DFT results

When monoclinic C8H18N2O4 [C2/m] (at 1 GPa) is calculated with mTASK (remark: doubtful), the me* is 2.80 m₀.